Formula & Case & Method & Remark & Lowest-energy charge state throughout the gap of In$_{2}$O$_{3}$ (bixbyite) [e] \\
\hline
O vacancy near the interface of a-Al$_{2}$O$_{3}$ on In$_{2}$O$_{3}$(001) in the bixbyite (Ia-3) structure & 5.2 Å into the amorphous Al2O3 from interface 1, at a site bonded to 3 Al & DFT-r2SCAN & one site in one model; shallow levels aren't counted; a nearby site is lower; a lower state of another sort isn't counted; a lower structure may be missing & 2 \\